HSE06 predicts that Os on Ga's site in wurtzite GaN in P63mc (charge +2, spin 1/2, about Cs symmetry, nucleus: Ga with 4 N at 1.93 to 2.03 Å, 3.27 Å from the atom with the most spin, mean of 2 alike) has an e²qQ/h for ⁶⁹Ga of 24.8 MHz, an asymmetry of the EFG tensor of 0.05, a net unpaired spin inside the atomic Voronoi polyhedron of 0.007 electrons, a local s-channel spin population (PAW-sphere projection) of 0.001 electrons, a p contribution to the site's PAW-sphere spin magnetisation of 0.006 electrons and a d-projected spin magnetization within the atom's PAW sphere of 0.002 electrons. HSE06 gives a substitutional N impurity at the O site neighboring a substitutional Sn impurity at the Ga site in beta-gallium oxide (charge +1, spin 1/2, on the Ga site with 6 O at a mean 2.00 Å and the O site with 3 Ga at a mean 1.87 Å, about Cs symmetry, nucleus: Ga with 3 O at 1.82 to 1.85 Å and 1 N at 1.89 Å, 1.89 Å from the atom with the most spin, mean of 2 alike) an e²qQ/h for ⁶⁹Ga of 15.6 MHz, an asymmetry of the EFG tensor of 0.71, a net unpaired spin inside the atomic Voronoi polyhedron of -0.002 electrons, a local s-channel spin population (PAW-sphere projection) of -0.006 electrons, a p contribution to the site's PAW-sphere spin magnetisation of -0.010 electrons and a d-projected spin magnetization within the atom's PAW sphere of 0.008 electrons.